Within r²SCAN+rVV10, the reaction N-H* + WF6 → N-WF5* + HF (first ligand exchange) on GaN(10-10) terminated by Ga–NH2 and N–H groups (one per surface Ga and N, respectively) (0.99 nm² cell) (remark: other bonds change too) is found to have a TS bond length of the new W-N bond of 1.84 angstrom, a TS bond length of the scissile N-H bond of 1.25 angstrom, a TS bond length of the scissile W-F bond of 2.35 angstrom and a lower bound on the magnitude of the TS imaginary frequency of 750 1/cm.